Computed values

At the GGA-PBE level, In substituting for Si in HfSiO4 (F-43m) (1 in 4) shows a net spin magnetisation per cell of 1 Bohr magnetons and a highest spin magnetic moment among all atomic sites of 0.059 Bohr magnetons.

At the MACE-MPA-0 (machine-learned potential) level, a substitutional Ca impurity at the Sr site in Sr2HfO4 (Pbam) (1 in 8) shows a ΔE_sub of -0.28 eV.

At the MACE-MPA-0 (machine-learned potential) level, NbCoNiSi2 (I-4m2) shows a mean atomic volume of 12.7 Å^3/atom.

According to r2SCAN+rVV10, MoSSe (P63mc) has an electron effective mass m* of 0.53 mₑ.

According to GGA-PBE, ZnAuGe2 (100) (Pmn21) (6.0 Å film) has a work function Φ of 4.38 eV.

According to WC, a neutral S vacancy (site 3 of 5) in Cd3Be3S5Se (P3m1) (36-atom cell, from the pure elements) (remark: doubtful: it includes the strain energy of another functional's geometry) has a formation energy of 4.58 eV.

At the PET-MAD-S 1.6 (machine-learned potential) level, a substitutional Mo impurity at the Ti site in titanium monosilicide (Cmmm) (1 in 16) shows a ΔE_sub of 0.99 eV.

According to GGA-PBE, B20 cobalt monosilicide (001) (P213) (8.9 Å film) has an E_surf of 1.90 J/m^2.

According to PBE+D3, a neutral Se vacancy in bismuth selenide chloride (Pnma) (24-atom cell, from the pure elements) (remark: doubtful: it includes the strain energy of another functional's geometry) has a formation energy of 1.56 eV.

At the r²SCAN level, the (110) surface of CsTlClI (P4mm) (17.1 Å film) (remark: doubtful: it includes the strain energy of another functional's geometry) shows an E_surf of 0.09 J/m^2.

At the mBJ level, HfTiN2F2 (Pm) shows a computed largest gap near EF of 2.578 eV and a computed energy gap between occupied and unoccupied states of 2.578 eV.

According to GGA-PBE, TiAl4 (C2/m) has a near-Fermi-level density of states (DOS, window half-width ≈ 0.2 eV) of 0.496 states/eV per atom.

According to r2SCAN0, neutral antisite Zn on the Hg sublattice in ordered Hg0.5Zn0.5Te (P63mc) (32-atom cell) has a computed largest gap near EF of 1.782 eV and a computed energy gap between occupied and unoccupied states of 1.782 eV.

According to BLYP, a substitutional Ga impurity at the Si site (next to 3 Si and 1 Sn) in ordered Sn0.125Si0.875 (P-43m) (1 in 28) has a computed energy gap between occupied and unoccupied states of 0.000 eV.

According to WC, MgS (F-43m) has a computed bandgap energy of 3.30 eV.

At the SevenNet-l3i5 (machine-learned potential) level, MnP-type palladium monosilicide (010) (8.6 Å film) shows an E_surf of 1.18 J/m^2.